Calculated properties

KZnSb in P-6m2; r2SCAN+rVV10; per-atom electron population of the occupied Sb(5p) states: 4.6; centroid of the occupied Sb 5p PDOS (E_VBM = 0): -1.98 eV
C14H10BrMnN2O3S in P-1; r2SCAN+rVV10; per-atom electron population of the occupied N(2p) states: 3.4; centroid of the occupied N 2p PDOS (E_VBM = 0): -5.11 eV; per-atom electron population of the occupied H(1s) states: 0.7; centroid of the occupied H 1s PDOS (E_VBM = 0): -6.10 eV; per-atom electron population of the occupied Mn(3d) states: 5.9; centroid of the occupied Mn 3d PDOS (E_VBM = 0): -1.50 eV
TiTa3Ga2C2 in P3m1; r2SCAN; per-atom electron population of the occupied Ti(3d) states: 2.8; DOS-weighted average of E − EF over occupied Ti 3d states: -2.74 eV; per-atom electron population of the occupied Ta(5d) states: 3.9; DOS-weighted average of E − EF over occupied Ta 5d states: -3.64 eV; per-atom electron population of the occupied Ga(4s) states: 1.1; DOS-weighted average of E − EF over occupied Ga 4s states: -6.69 eV
C16H20N2OS in P-1; r2SCAN+rVV10; per-atom electron population of the occupied N(2p) states: 3.6; centroid of the occupied N 2p PDOS (E_VBM = 0): -4.79 eV; per-atom electron population of the occupied S(3p) states: 3.8; centroid of the occupied S 3p PDOS (E_VBM = 0): -2.60 eV
NaAlMo2O8 in P-3m1; r2SCAN; per-atom electron population of the occupied Al(3p) states: 0.6; centroid of the occupied Al 3p PDOS (E_VBM = 0): -4.45 eV; per-atom electron population of the occupied Mo(4d) states: 3.4; centroid of the occupied Mo 4d PDOS (E_VBM = 0): -3.78 eV; per-atom electron population of the occupied O(2p) states: 4.8; centroid of the occupied O 2p PDOS (E_VBM = 0): -2.12 eV
Mg6Pd10Cu in P-31m; r2SCAN; per-atom electron population of the occupied Pd(4d) states: 9.6; DOS-weighted average of E − EF over occupied Pd 4d states: -2.85 eV; per-atom electron population of the occupied Cu(3d) states: 9.8; DOS-weighted average of E − EF over occupied Cu 3d states: -2.23 eV
NbVWMo in F-43m; r2SCAN; per-atom electron population of the occupied Nb(4d) states: 4.3; DOS-weighted average of E − EF over occupied Nb 4d states: -2.07 eV; per-atom electron population of the occupied V(3d) states: 3.9; DOS-weighted average of E − EF over occupied V 3d states: -1.34 eV; per-atom electron population of the occupied W(5d) states: 4.9; DOS-weighted average of E − EF over occupied W 5d states: -2.23 eV
YbMnGe in P-62m; r2SCAN; per-atom electron population of the occupied Ge(4s) states: 1.3; DOS-weighted average of E − EF over occupied Ge 4s states: -8.79 eV; per-atom electron population of the occupied Ge(4p) states: 3.3; DOS-weighted average of E − EF over occupied Ge 4p states: -2.50 eV
Cr4SnSe8 in R-3m; r2SCAN; per-atom electron population of the occupied Cr(3d) states: 4.8; DOS-weighted average of E − EF over occupied Cr 3d states: -2.08 eV; per-atom electron population of the occupied Sn(5s) states: 1.6; DOS-weighted average of E − EF over occupied Sn 5s states: -6.58 eV; per-atom electron population of the occupied Sn(5p) states: 1.7; per-atom electron population of the occupied Se(4p) states: 4.5
AgSeO3 in P21/m; r2SCAN+rVV10; per-atom electron population of the occupied Ag(4d) states: 9.7; DOS-weighted average of E − EF over occupied Ag 4d states: -2.40 eV; per-atom electron population of the occupied Se(4p) states: 1.9; DOS-weighted average of E − EF over occupied Se 4p states: -5.93 eV; per-atom electron population of the occupied O(2p) states: 4.8; DOS-weighted average of E − EF over occupied O 2p states: -3.84 eV
LaY2Al2 in P4/mbm; r2SCAN; per-atom electron population of the occupied Al(3p) states: 2.3; DOS-weighted average of E − EF over occupied Al 3p states: -1.62 eV
BaSrPdF6 in Aea2; r2SCAN; per-atom electron population of the occupied Ba(5p) states: 5.9; centroid of the occupied Ba 5p PDOS (E_VBM = 0): -10.67 eV; per-atom electron population of the occupied Pd(4d) states: 8.4; centroid of the occupied Pd 4d PDOS (E_VBM = 0): -1.17 eV; per-atom electron population of the occupied F(2p) states: 5.7; centroid of the occupied F 2p PDOS (E_VBM = 0): -3.80 eV
Y2CoPtO6 in P21/c; r2SCAN+U; per-atom electron population of the occupied O(2p) states: 5.0; centroid of the occupied O 2p PDOS (E_VBM = 0): -3.42 eV
NbGe in P2_12_12_1; r2SCAN; per-atom electron population of the occupied Nb(4d) states: 4.3; DOS-weighted average of E − EF over occupied Nb 4d states: -2.26 eV; per-atom electron population of the occupied Ge(4s) states: 1.3; DOS-weighted average of E − EF over occupied Ge 4s states: -9.07 eV; per-atom electron population of the occupied Ge(4p) states: 2.7; DOS-weighted average of E − EF over occupied Ge 4p states: -3.45 eV
SnVSbO6 in P-31c; r2SCAN+U; per-atom electron population of the occupied Sb(5s) states: 0.7; centroid of the occupied Sb 5s PDOS (E_VBM = 0): -9.59 eV; per-atom electron population of the occupied Sb(5p) states: 1.0; centroid of the occupied Sb 5p PDOS (E_VBM = 0): -6.29 eV; per-atom electron population of the occupied O(2p) states: 5.0; centroid of the occupied O 2p PDOS (E_VBM = 0): -4.14 eV
Sr7La in Fm-3m; r2SCAN; per-atom electron population of the occupied La(5d) states: 2.8; DOS-weighted average of E − EF over occupied La 5d states: -0.55 eV; per-atom electron population of the occupied La(4f) states: 0.025